DFT results

two-atom system of uncharged Ge and Ag in free space, ΔE = E_pair − ΣE_atom, lowest electronic state identified
functional: scalar-relativistic Hartree-Fock
remark: not checked against measurements
E_int at R = 1.3 Å: 42.14 eV
E_int at R = 1.4 Å: 26.76 eV
E_int at R = 1.5 Å: 17.08 eV
E_int at R = 1.6 Å: 10.88 eV
E_int at R = 1.8 Å: 4.223 eV
E_int at R = 2 Å: 1.325 eV

Si2 Ti1 (Cmcm), off-center O on the Si site, 4c Si position, closest atom Si at 2.51 Å
functional: RPBE
remark: not checked against measurements
formation energy relative to the most stable O site in the extreme Ti-rich limit, where a native defect has zero formation energy: 0.42 eV
formation energy relative to the most stable O site in the extreme Si-rich limit, where a native defect has zero formation energy: 1.41 eV
ΔE_f relative to the most stable O site (midpoint chemical potentials): 0.42 eV

bare RuAl(110), Si atom (in C4H11NSi; bonded to H and N, and to 2 Ru and Al of the surface) of reacted SiH3(NEt2) (split into C4H11NSi (on Al and Ru) and 2 × H (on Ru)), coverage 1.00 per nm²
functional: PBEsol ΔSCF on r2SCAN+rVV10 geometries
remark: its lab check passed, but had no case like this; other products may be lower
Si 2p3/2 core-level binding energy relative to E_F (calibrated against one experimental peak): 99.40 eV

clean molybdenum (110) surface, reaction [C6H17N2Si]* + Mo(CO)6 → [C6H17N2Si]Mo(CO)5* + CO at a full inhibitor layer of bis(dimethylamino)dimethylsilane (bound by SiMe2(NMe2)2 → SiC6H17N2* + ½ H2; 2.0 per nm²), 1.54 nm² surface unit cell
functional: r2SCAN+rVV10
remark: an unconfirmed saddle; other bonds change too
Bader charge on the reacting N atom in the transition state: -1.44 e
Bader charge on the reacting Mo atom in the transition state: 1.46 e
Bader charge on the reacting C atom in the transition state: 1.07 e